First-principles data

With r2SCAN+rVV10, we obtain for RaAg2BiSb (space group P4/nmm) a formation energy of -0.51 eV per atom.